First-principles data

| Formula | Symmetry | System | Method | Remark | Result |
|---|---|---|---|---|---|
| tetragonal In2AlTe4 | No. 121 | - | r2SCAN | doubtful: it relaxed to a cell whose proportions differ from the given one's by over 8% | DOS within ~0.4 eV of EF 0.315 states/eV per atom |
| trigonal Mg2SiO4 | No. 164 | Ir atom occupying a Mg lattice site (site 1 of 2), 1 of 12 replaced | SCAN+rVV10 | - | total spin magnetic moment of the cell 0.999 μ_B; maximum site-projected spin moment 0.825 μ_B |
| TaRu3 | P63/mmc | (0001) surface, 8.7 Å film | r²SCAN+D3(BJ)-ATM | - | calculated Eg 0.00 eV |
| tetragonal MgInAlTe4 | No. 82 | - | PBEsol | - | calculated largest energy gap near the Fermi level 1.300 eV; calculated energy gap between occupied and unoccupied states 1.300 eV |
| W2Sn2Te3S5 | P1 | - | optB88-vdW | - | ΔHf -0.31 eV per atom |
| rhombohedral Y3ScO6 | No. 148 | Ga atom occupying a Sc lattice site (site 1 of 2), 1 of 4 replaced | r2SCAN | - | substitutional energy 4.47 eV |
| orthorhombic K4Re2OCl10 | No. 69 | Al atom occupying a Re lattice site, 1 of 4 replaced | MS1 | not the ground state; doubtful: it includes the strain energy of another functional's geometry | substitutional energy -4.43 eV |
| RbSeS2 | P1 | - | PBEsol | - | bulk elastic modulus 14 GPa |
| rhombohedral Mo3N2 | No. 166 | P atom occupying a N lattice site, 1 of 14 replaced | vdW-DF2 | doubtful: it includes the strain energy of another functional's geometry | substitutional energy 1.65 eV |
| triclinic Zn3CdHg2S6 | No. 1 | - | PBEsol | - | hole effective mass mh* harmonically averaged over directions 0.297 m₀; isotropic shear modulus μ (Hill approximation) 23.82 GPa; Young's modulus E in the Hill approximation 64.06 GPa; highest phonon frequency at q = 0 for the cell used in the calculation 322.7 1/cm; mixing energy relative to Cd2HgS3 and Zn2HgS3 in the Cmc21 structure 4.352 meV/atom; ν_VRH 0.344 |
| monoclinic LiAgCu16 | No. 12 | - | r2SCAN | - | average volume per atom 11.8 A^3/atom |
| hexagonal CsMgBr3 (10-10) | No. 194 | thickness t = 19.6 Å | HSE06 | - | ionisation energy 6.56 eV |
| hexagonal CrIr3 (0001) | No. 194 | thickness t = 4.3 Å | PBEsol+SOC | - | work function φ 5.13 eV |
| MgSc3In2 | - | thin film exposing the (110) face, t ≈ 8 Å, outermost In atoms replaced with Al | r2SCAN | - | DOS within ~0.2 eV of EF 1.128 states/eV per atom |
| monoclinic TiTa2W2Mo4 (100) | No. 12 | thickness t = 6.4 Å | PBEsol | - | DOS within ~0.2 eV of EF 0.917 states/eV per atom |
| BaBi2O6 | P-31m | (10-11) surface, 14.8 Å film | mBEEF | - | electron affinity χ 5.53 eV |
| Mg4SiGeO8 | F-43m | - | rigid-ion Morse (force field) | - | bulk elastic modulus 174 GPa |
| trigonal HfSn3S7Te | No. 156 | - | r2SCAN | - | DOS within ~0.4 eV of EF 0.125 states/eV per atom |
| triclinic In3Al3P5As | No. 1 | Si atom occupying an In lattice site (site 2 of 3), 1 of 6 replaced | LDA | doubtful | total spin magnetic moment of the cell 0.000 μ_B; maximum site-projected spin moment 0.000 μ_B |
| trigonal ZrB2 | No. 164 | Ni atom occupying a Zr lattice site, 1 of 18 replaced | r2SCAN | - | substitutional energy 4.86 eV |
| monoclinic LaRhSb2 | No. 12 | Pd atom occupying a Rh lattice site, 1 of 8 replaced | r2SCAN | doubtful: the cells may differ in a second way, such as a distortion that only some of them made, so their differences needn't come from the stated change | lattice parameter a 6.340 angstrom; unit cell dimension b 6.471 angstrom; c lattice constant 10.47 angstrom; relative change in volume per atom 1.061 % |
| trigonal La2Pd4InAl (10-10) | No. 164 | thickness t = 7.8 Å | r2SCAN | - | specific surface energy 1.36 J m⁻² |
| Co2PdNi | P-6m2 | Ga substituting for Ni, 25% Ga | OFR2 | - | DOS within ~0.4 eV of EF 1.006 states/eV per atom; spin polarization near EF -63.54 %; total spin magnetic moment of the cell 16.99 μ_B; maximum site-projected spin moment 1.850 μ_B |
| monoclinic Cd3SeTe2 | No. 8 | As atom occupying a Te lattice site (site 3 of 4), 1 of 12 replaced | HSE06 | - | calculated largest energy gap near the Fermi level 1.160 eV; calculated energy gap between occupied and unoccupied states 0.000 eV |
| monoclinic BaMgPt2Ga2 | No. 12 | - | PBEsol | - | DOS within ~0.4 eV of EF 0.452 states/eV per atom |
| monoclinic NbW3S3Se5 | No. 6 | neutral vacant Se site (site 4 of 5), 24-atom supercell | r²SCAN+rVV10 | doubtful: the average over energy may be far from the value at the Fermi level itself, and can even change the other way | DOS within ~0.4 eV of EF 0.180 states/eV per atom |
| trigonal TiTaGe | No. 157 | - | BEEF-vdW | - | DOS within ~0.4 eV of EF 0.824 states/eV per atom |
| U2O2Cl5 | Cmmm | - | rMS-RPBEl | - | maximum site-projected spin moment 1.588 μ_B |
| orthorhombic LaAuGaAl2 | No. 44 | - | PBEsol | without LO-TO splitting | maximum zone-center phonon frequency (no LO-TO splitting) 343 1/cm |
| orthorhombic In3GaAsPSb2 | No. 38 | - | PBEsol | - | vL (polycrystal) 3.955 km/s; S-wave velocity of the polycrystalline material 2.147 km/s; Debye temperature from elastic constants 231.9 K |
| tetragonal CaZrIr2 (110) | No. 123 | thickness t = 11.4 Å | HSE03 | doubtful: it includes the strain energy of another functional's geometry | specific surface energy 1.72 J m⁻² |
| tetragonal Y3Au2Al | No. 123 | - | WC | - | DOS within ~0.4 eV of EF 0.642 states/eV per atom |